{"compound": "a-Si2N2O surface with 1.7 NH2 nm⁻², 3.4 OH nm⁻² and 3.4 NH nm⁻²", "system": "MoO2Cl2 adsorbed on a full inhibitor layer of (dimethylamino)trimethylsilane (bound by SiMe3(NMe2) + H* → SiC3H9* + C2H7N; 2.5 per nm²), A = 1.18 nm² per cell", "method": "HSE06-D3(BJ)//r²SCAN+rVV10", "remark": "not checked against measurements; one patch of a glass that a learned potential made; the slab has a lower form", "molecular E_ads, negative for exothermic adsorption [eV]": -0.56}
{"compound": "otherwise hydrogen-saturated 2×1 silicon (001) surface", "system": "band of the Ge-Si stretch of SiH3 bonded to Ge (mixed with the motion of the slab's own bonds; one mode per cell) at the reacting site after the step SiH4(g) → SiH3* + H* (at the two atoms of one dimer (bare Si and bare Ge)), in-plane cell area of 2.4 nm²", "method": "r²SCAN+rVV10", "remark": "the product may have lower forms", "mean length of the bonds involved in the stretch [Å]": 2.373, "axial component of the bond's Cartesian interatomic force constant [eV/Å²]": 8.6, "proportion of the band due to the named motion [%]": 73}
{"compound": "amorphous Si3N4 surface bearing 4.3 fluorine atoms and 4.3 NH groups per square nanometer", "system": "etch step (*N)3SiF + CHF3(g) → (*N)2SiF2 + *N(CHF2) (CHF3 breaking the Si-N back bond), cleavage of the 1.73 Å bond of the Si initially coordinated by F at 1.58 Å and N at 1.73, 1.77 and 1.80 Å, cell area 1.16 nm²", "method": "rev-vdW-DF2//r²SCAN+rVV10", "remark": "not checked against measurements; its edge-sharing tetrahedra may be unusually reactive; one patch of a glass that a learned potential made; one site of one small amorphous model; the surface is metastable, as it has a lower form", "energy change on forming the product from the separated reactants [eV]": 0.71}
{"compound": "nickel monoaluminide", "space_group": "#221", "system": "freestanding 0.72 nm (100) film, conduction along [011] at 300 K, ordered array of 6.1 oxygen adatoms per nm² on the upper face of 5 atomic layers ending in aluminum on both sides", "method": "PBEsol on rescaled r²SCAN geometries", "remark": "not checked against measurements", "ballistic conductance per unit width for a Fermi level shift of -0.2 eV [G₀/nm]": 7.75, "ballistic conductance per unit width for a Fermi level shift of -0.1 eV [G₀/nm]": 7.79, "ballistic conductance per unit width for a Fermi level shift of +0.1 eV [G₀/nm]": 9.35, "ballistic conductance per unit width for a Fermi level shift of +0.2 eV [G₀/nm]": 9.23}
{"compound": "gaseous SeI2⁻", "system": "doublet, anion of: selenium diiodide", "method": "ωB97X-D3(BJ)", "distance between the central Se atom and a coordinating I atom [Å]": 2.681, "I–Se–I valence angle [°]": 143}
{"compound": "Al in place of Zn at the 180° domain wall on (11-20) in wurtzite ZnO", "system": "the armchair inversion boundary, charge +1, one defect per 116 Å² of wall, wall moving held flat", "method": "r²SCAN+rVV10", "remark": "not checked against measurements; uncorrected for its images' field, which can attract the wall", "domain-wall step barrier through the defect, easier direction [eV]": 1.121, "energy barrier for the domain wall to step through the defect in the harder direction [eV]": 1.122, "highest overall energy barrier for domain-wall motion past the defect in the easier direction [eV]": 1.140, "overall energy barrier for the domain wall to pass the defect, harder direction [eV]": 1.141}
{"compound": "the gas-phase reaction SnMe3(NEtMe) → SnMe3(NHMe) + C2H4", "method": "transition-state theory on ωB97M-V//PBE0-D3(BJ)", "remark": "not checked against measurements", "log10 of the HPL rate constant k∞ in s⁻¹ at 200 °C": -14.4, "log10 of the HPL rate constant k∞ in s⁻¹ at 300 °C": -9.5, "log10 of the HPL rate constant k∞ in s⁻¹ at 400 °C": -6.1}
{"compound": "Si-O bond breaking by H2SO4(aq) in SiO2 modeled as a Si(OH)3-OSiH3 cluster", "system": "associative route in 1 M pre-associated etchant with 3 extra explicit solvent waters", "method": "PBE0-D3(BJ)/SMD//B3LYP-D4", "remark": "this method missed its lab check", "ΔG‡(25 °C, largest rise from reactants or any earlier minimum) [kJ mol⁻¹]": 69.2, "log10(k_Eyring/s⁻¹) per bond at 25 °C with 1 mol/L pre-associated etchant": 0.7}
{"compound": "alpha-quartz SiO2", "space_group": "P3221", "system": "As on Si's site next to Mg on Si's site, charge 0, spin 1/2, about C1 symmetry, nucleus: Si with 4 O at 1.61 Å, 1.61 Å from the atom with the most spin", "method": "DD-PBE0 on HSE06 geometries", "remark": "HSE06, which gave the structure, may spread the hole too far; the isotropic part lacks core polarization", "²⁹Si Fermi contact term [MHz]": 28.9, "anisotropic ²⁹Si hyperfine constant b (A∥ = a + 2b) [MHz]": 0.69}
{"compound": "a-InGaZnO (In:Ga:Zn = 2:1:1)", "system": "Ga atom (bonded to 4 O; 3.65 Å from the defect) at an O vacancy (charge 0; the missing O was bonded to 1 In, 1 Ga and 2 Zn; nearest metals In at 1.5 Å, Ga at 1.8 Å, Zn at 1.8 Å, Zn at 2.8 Å and Ga at 3.7 Å)", "method": "r2SCAN meta-GGA", "remark": "such values missed their lab check; a learned potential made the glass", "gallium-71 quadrupolar coupling C_Q [MHz]": 14.3, "electric-field-gradient (EFG) asymmetry η": 0.41}
{"compound": "an isolated pair of neutral N and Ar atoms", "system": "lowest electronic state found, head-on collision, by centre-of-mass energy", "method": "scalar-relativistic Hartree-Fock", "remark": "not checked against measurements", "internuclear separation at closest approach for E = 1000 eV [Å]": 0.3295, "internuclear separation at closest approach for E = 3000 eV [Å]": 0.1981}
{"compound": "adlayer of TaCp on N-terminated ε-TaN(10-11)", "system": "in-plane cell area 1.96 nm²", "method": "rev-vdW-DF2", "φ (coverage 2.0 nm⁻²) [eV]": 3.54, "mean Bader charge per adsorbate at 2.0 per nm² [e]": 0.66, "φ (coverage 2.6 nm⁻²) [eV]": 3.62, "mean Bader charge per adsorbate at 2.6 per nm² [e]": 0.65, "φ (coverage 3.1 nm⁻²) [eV]": 3.67, "mean Bader charge per adsorbate at 3.1 per nm² [e]": 0.65}
{"compound": "interstitial O in amorphous InGaZnO4 of low density (5.53 g/cm³)", "system": "at a site where it rests at charge 0 as a peroxide ion, with O bonded to Ga at 1.86 Å, and O bonded to Zn at 2.12 Å, Zn at 2.14 Å, In at 2.22 Å", "method": "HISS", "remark": "a learned potential made the glass; not checked against measurements, and a related check on crystals missed; a single hole may be bound too weakly; one site in one model", "charge-state transition level (0/-1) under the CBM [eV]": 0.18, "charge-state transition level (-1/-2) under the CBM [eV]": 1.84, "charge-state transition level (0/-1) referenced to the VBM [eV]": 3.38, "charge-state transition level (-1/-2) referenced to the VBM [eV]": 1.72}
{"compound": "germanium", "system": "S_Ge center, q = +1, 1 unpaired spin, defect density 1e20 cm⁻³, without phonon-carrier scattering", "method": "r²SCAN + T-matrix and Boltzmann transport", "remark": "this method missed its lab check on dopants that give free carriers; leaves out scattering by the defect's spin or reorientation; sensitive to a small gap between the defect's levels", "mean defect-induced phonon scattering rate at 0.5 THz [ns⁻¹]": 0.23, "mean defect-induced phonon scattering rate at 1 THz [ns⁻¹]": 5.1, "mean defect-induced phonon scattering rate at 1.5 THz [ns⁻¹]": 51, "mean defect-induced phonon scattering rate at 2 THz [ns⁻¹]": 83, "mean defect-induced phonon scattering rate at 3 THz [ns⁻¹]": 40, "mean defect-induced phonon scattering rate at 4 THz [ns⁻¹]": 28}
{"compound": "F + Sb system (two neutral atoms in free space)", "system": "CM-frame energies, classical scattering off the repulsive wall of the lowest electronic state found", "method": "scalar-relativistic CCSD(T)", "remark": "not checked against measurements", "momentum transfer cross-section σmt at a collision energy of 100 eV [Å²]": 3.25, "momentum transfer cross-section σmt at a collision energy of 300 eV [Å²]": 1.96, "momentum transfer cross-section σmt at a collision energy of 1000 eV [Å²]": 0.960, "momentum transfer cross-section σmt at a collision energy of 3000 eV [Å²]": 0.446}
{"compound": "CF3 + I⁺ + 2e⁻ channel in the electron ionization of gas-phase CF3I", "method": "CCSD(T)//ωB97X-D3(BJ)", "thermochemical onset at 0 K [eV]": 12.50}